{"formula": "N2 interstitial in amorphous InGaZnO4", "case": "averaged over sites bordering voids", "xc": "HSE06 + transition-state theory with r²SCAN prefactors", "remark": "a learned potential made the glass; not checked against measurements; a lower hop is often missed; one hop doesn't show how mobile it is", "log10 of the per-second rate of N2 relocation over the lowest barrier, 0 charge state, 100 °C": -10.5, "log10 of the per-second rate of N2 relocation over the lowest barrier, 0 charge state, 250 °C": -4.0, "log10 of the per-second rate of N2 relocation over the lowest barrier, 0 charge state, 400 °C": -0.4}